{"formula": "tetragonal MgZn2HgTe4", "sg": "I-4, tetragonal", "xc": "PBEsol", "elastic tensor component C33 [GPa]": 57.05, "elastic tensor component C44 [GPa]": 23.62, "Γ-point frequency of the computational cell's topmost phonon branch [cm-1]": 248.7, "VRH Poisson's ratio": 0.326, "vL (polycrystal) [km/s]": 3.392, "transverse elastic wave velocity in the polycrystal [km/s]": 1.724}
{"formula": "trigonal Mg2Pd3Sb", "sg": "P-3m1, trigonal", "xc": "PBEsol", "elastic tensor component C33 [GPa]": 204.1, "elastic tensor component C44 [GPa]": 29.68, "VRH Poisson's ratio": 0.365, "vL (polycrystal) [km/s]": 4.447, "transverse elastic wave velocity in the polycrystal [km/s]": 2.051, "elastic Debye temperature θD [K]": 270.9}
{"formula": "tetragonal BaAu2Bi4", "sg": "P4_2/mnm, tetragonal", "xc": "PBEsol", "elastic tensor component C33 [GPa]": 79.08, "elastic tensor component C44 [GPa]": 20.63, "VRH Poisson's ratio": 0.401}
{"formula": "hexagonal Ru4Rh3Ni", "sg": "P-6m2, hexagonal", "xc": "PBEsol", "elastic tensor component C33 [GPa]": 564.7, "elastic tensor component C44 [GPa]": 109.4, "VRH Poisson's ratio": 0.294, "vL (polycrystal) [km/s]": 6.405, "transverse elastic wave velocity in the polycrystal [km/s]": 3.457, "elastic Debye temperature θD [K]": 487.3}
{"formula": "Al2PAs", "sg": "I-42d", "xc": "r2SCAN", "elastic tensor component C33 [GPa]": 127.6, "elastic tensor component C44 [GPa]": 63.11, "VRH Poisson's ratio": 0.256, "theoretical Vickers hardness (Hv, empirical model) [GPa]": 7.345, "vL (polycrystal) [km/s]": 6.957, "transverse elastic wave velocity in the polycrystal [km/s]": 3.982}
{"formula": "MgY2Pd3", "sg": "P4/mmm", "xc": "PBEsol", "elastic tensor component C33 [GPa]": 153.1, "elastic tensor component C44 [GPa]": 38.50, "VRH Poisson's ratio": 0.337, "vL (polycrystal) [km/s]": 4.436, "transverse elastic wave velocity in the polycrystal [km/s]": 2.198, "elastic Debye temperature θD [K]": 274.7}
{"formula": "tetragonal HgZnSn2Sb4", "sg": "I-4, tetragonal", "xc": "GAM", "elastic tensor component C33 [GPa]": 47.79, "elastic tensor component C44 [GPa]": 23.32, "VRH Poisson's ratio": 0.253}
{"formula": "tetragonal Rh2Ni2AsP", "sg": "P4mm, tetragonal", "xc": "PBEsol", "elastic tensor component C33 [GPa]": 416.2, "elastic tensor component C44 [GPa]": 83.10, "VRH Poisson's ratio": 0.341, "vL (polycrystal) [km/s]": 5.949, "transverse elastic wave velocity in the polycrystal [km/s]": 2.925, "elastic Debye temperature θD [K]": 423.8}